- Na3Ce2USe6 (sodium cerium uranium selenide) (No. 12): r2SCAN+rVV10 Ce atomic magnetic moment μ(Ce) 1.05 μB, U atomic magnetic moment μ(U) 2.62 μB
- intermetallic Pt5Bi2 (No. 15): r2SCAN Pt 5d contribution to N(EF) in states per eV per Pt atom 0.46, Bi 6s contribution to N(EF) in states per eV per Bi atom 0.083, Bi 6p contribution to N(EF) in states per eV per Bi atom 0.39
- FrCuCrTe3 (francium copper chromium telluride) (No. 11): r2SCAN+rVV10 magnitude of the Cr spin magnetic moment with spin-orbit coupling 3.09 μB, total spin magnetic moment with spin-orbit coupling 2.70 μB per formula unit
- intermetallic VNi2Pt2 (No. 12): r2SCAN calculated bandgap energy 0.0 eV
- MnInGaO4 (manganese indium gallium oxide) (No. 74): r2SCAN+U Bader partial charge averaged over Mn sites 1.52 e, Bader partial charge averaged over In sites 1.94 e, Bader partial charge averaged over Ga sites 1.93 e, Bader partial charge averaged over O sites -1.35 e
- Ba3MnMo2O9 (barium manganese molybdenum oxide) (No. 5): r2SCAN+U shifted to the HSE06 gap n∞ 2.41, electronic dielectric constant 5.79, index of refraction at 589 nm 2.08, birefringence in the long-wavelength limit 0.058, birefringence (λ = 589 nm) 0.206, photon energy at which the direct absorption coefficient reaches 1 μm⁻¹ 1.77 eV
- Ti2TaSb (titanium tantalum antimonide) (No. 40): r2SCAN mean atomic volume 18 Å^3/atom
- Ca3Zn2Si2 (calcium zinc silicide) (No. 12): r2SCAN real dielectric function ε1(633 nm) 6.9, absorptive part ε2 of the complex permittivity for 633 nm light 20